Computed values

Q: What does r2SCAN+DMFT at 600 K with a fixed double counting, paramagnetic give for CaLa2Fe3C6 (space group Amm2, No. 38) (double counting: fixed, bands: r2scan, kelvin: 600)?
A: The DMFT gap in the paramagnetic phase is 0.0 eV, the maximum persistent local magnetic moment along one axis in the paramagnetic state (DMFT) is 0.72 μ_B and the largest DMFT instantaneous on-site magnetic moment (z component) is 1.88 μ_B.

Task: estimate the r2SCAN+DMFT at 600 K with a fixed double counting, paramagnetic result for Li5Fe4Co2As6 (space group Cmm2) (double counting: fixed, bands: r2scan, kelvin: 600).
Answer: DMFT gap in the paramagnetic phase 0.0 eV